First-principles data

DFT-r2SCAN predicts that an O atom (of a hydroxyl; neighbours Zn at 1.99 Å (which has 5 O), Ga at 2.01 Å (5 O), Zn at 2.25 Å (4 O); H at 0.989 Å; 0.99 Å from the defect) at interstitial H (charge +1; as a hydroxyl; nearest metals Ga at 2.5 Å, Zn at 2.5 Å, Zn at 2.7 Å, Ga at 2.7 Å and Ga at 2.8 Å) in amorphous-phase InGaZnO₄ (remark: such values missed their lab check; a learned potential made the glass; includes a lasting rearrangement of the glass) has a ¹⁷O quadrupole coupling constant (C_Q) of -4.82 MHz and an asymmetry parameter of the nuclear quadrupole interaction of 0.80.